Calculated properties

compound & symmetry & system & functional & net moment [μB/atom] \\
\hline
HfVS4 & P-3m1 & +2% biaxial strain in the (0001) plane, other dimensions held & PBE+D3(BJ) & 0.17 \\
TiFe3O6 & R3 & +2% biaxial strain parallel to (0001) & PBE+U & 0.40 \\
VTaO4 & I41md & - & DFT-LDA & 0.33 \\
ordered Hf0.5Ti0.5VO4 & Imm2 & +0.8% biaxial strain parallel to (001) & LAK & 0.17 \\